revPBE run on rhombohedral AgCuBr2 in R3m, +2.25% [0001] uniaxial strain, lateral dimensions fixed (remark: doubtful) finished: hole mass (harmonic mean over directions) = 0.969 m_e
DFT (PBEsol) run on Ga6AlP2As5 in R3m, +1% uniaxial strain along [0001] finished: hole mass (harmonic mean over directions) = 0.132 m_e, energy relative to the unstrained cell = 0.859 meV/atom, uniaxial stress, positive in tension = 1.363 GPa
r²SCAN+D3(BJ) run on t-Se, +2.4% biaxial strain parallel to (0001), zero out-of-plane strain finished: hole mass (harmonic mean over directions) = 0.429 m_e, energy relative to the unstrained cell = 0.946 meV/atom, mean in-plane stress, positive in tension = 0.633 GPa; vs measured: unstrained Se (trigonal, P3121): hole mass = 1.4 m_e (density-of-states)
GLLB-SC run on orthorhombic Cd2SeSO8 in Amm2, (001) biaxial strain, ε = +1.6% finished: hole mass (harmonic mean over directions) = 2.043 m_e
DFT (PBE) run on LaLuO3 in P3m1 (remark: doubtful) finished: hole mass (harmonic mean over directions) = 1.138 m_e
vdW-DF run on monoclinic Li2H2NCl in Pm (remark: doubtful) finished: hole mass (harmonic mean over directions) = 0.393 m_e
DFT (PBEsol) run on ZrSi5N8 in Pm finished: hole mass (harmonic mean over directions) = 1.199 m_e
DFT (PBE) run on orthorhombic InGaAlN3 in Cmc21, at p = 10 GPa (remark: doubtful) finished: hole mass (harmonic mean over directions) = 0.618 m_e
r2SCAN meta-GGA run on trigonal Mg5ZnTe6 in P31m, cell parameters taken from ZnCd5Te6 finished: hole mass (harmonic mean over directions) = 0.456 m_e
DFT-LDA run on trigonal K2GeF6, uniaxial strain ∥ [0001]: +0.75% (remark: doubtful) finished: hole mass (harmonic mean over directions) = 4.779 m_e
GLLB-SC run on PbGeO2 in Cm finished: hole mass (harmonic mean over directions) = 2.513 m_e
PBE+D3 run on zinc-blende GaP in F-43m, +2% uniaxial strain along [110] finished: hole mass (harmonic mean over directions) = 0.208 m_e, energy relative to the unstrained cell = 3.223 meV/atom, uniaxial stress, positive in tension = 2.550 GPa; vs measured: unstrained GaP (zincblende, F-43m): hole mass = 0.5 m_e (300 K)
WC run on monoclinic GeSnCl4 in C2/m (remark: doubtful) finished: hole mass (harmonic mean over directions) = 1.534 m_e
DFT (PBE) run on trigonal In3AlGa2N6 in P31m, uniaxial strain ∥ [0001]: +3% finished: hole mass (harmonic mean over directions) = 0.218 m_e
revTPSS run on InAlN2 in R3m, +0.8% uniaxial strain along [0001] (remark: doubtful: the gap is so narrow that the bands may be inverted) finished: hole mass (harmonic mean over directions) = 0.206 m_e
DFT (PBE) run on GeSi5 in P3m1, -1% biaxial strain in the (0001) plane finished: hole mass (harmonic mean over directions) = 0.225 m_e, energy relative to the unstrained cell = 2.840 meV/atom, mean in-plane stress, positive in tension = -2.186 GPa